Computed values

According to PBEsol on HSE06 geometries, the complex formed by phosphorus replacing carbon and a carbon vacancy in 4H-carborundum (P63mc) (4H polytype, charge +2, spin 1/2, on the quasi-cubic site of C and the quasi-cubic site of C, about C1 symmetry, nucleus: Si with 3 C at 1.84 to 1.88 Å, 3.23 Å from the atom with the most spin) (remark: the isotropic part lacks core polarization) has an isotropic hyperfine interaction with the ²⁹Si nucleus of -80.8 MHz and an A_dip(²⁹Si) (A∥ = A_iso + 2A_dip) of -17.5 MHz. According to r2SCAN+rVV10, the reaction FC6H4NH2 → C6H5FN* + H* (by C-H scission) on bare Mo(110) (1.12 nm² cell) has a d_TS(C–H) of the bond cleaved in the reaction of 1.64 angstrom and a TS imaginary frequency (lower bound) of 1167 1/cm.